First-principles data

Compound; Space group; Case; Method; Remark; Result
Ca2PdSn; P4/mmm; -; OFR2; doubtful; "electronic DOS in a window of about ±0.2 eV centered on the Fermi energy 0.338 states/eV per atom; avg. Fermi velocity vF 7.738 10⁵ m/s"
ZrFeRhGa; F-43m; 3 GPa; DFT-PBEsol; -; "electronic DOS in a window of about ±0.2 eV centered on the Fermi energy 0.152 states/eV per atom; avg. Fermi velocity vF 2.931 10⁵ m/s"
Sr2SnPbSi; Pm; +2.4% biaxial strain in the (010) plane, other dimensions held; SCAN+rVV10; -; electronic DOS in a window of about ±0.2 eV centered on the Fermi energy 0.443 states/eV per atom
Ba2ZnCd; Fm-3m; -; MS2; -; "electronic DOS in a window of about ±0.2 eV centered on the Fermi energy 0.757 states/eV per atom; avg. Fermi velocity vF 4.894 10⁵ m/s"